Calculated properties

[DFT-r2SCAN] Ca3 Ir1 O6 (P2_1/c): density = 5.31 g/cm³, energy above competing phases = -46 meV/atom, cohesive energy = 5.39 eV/atom
[DFT-r2SCAN] KCrSnS4 (Pm), (010) surface: surface energy = 0.63 J/m2
[r2SCAN+rVV10] Sn3 Te4 (R-3m): free path beyond which half of the heat is carried at 300 K by the Boltzmann equation in r2SCAN = 18.2 nm, share of the heat-carrying phonons' scattering that is by four-phonon collisions at 300 K by the Boltzmann equation in r2SCAN = 9.0 %
[r2SCAN, intrinsic part, bands filled at 300 K] Hf3SnN (Cmcm): spin Hall conductivity in r2SCAN with the spin along its own flow = 197 ħ/e S/cm, spin Hall conductivity in r2SCAN = -790 ħ/e S/cm